First-principles data

crystal	symmetry	system	functional	lowest optical phonon frequency at Γ (imaginary shown as negative) [1/cm]
cinnabar HgTe	-	2 GPa	PBEsol	27.71
PtInSn	F-43m	-	PBEsol	136.1
TiSiO4	Cmmm	-	PET-OMat-S (machine-learned potential)	91.76
RuCoNi	C2/m	-	MACE-MPA-0 (machine-learned potential)	131.6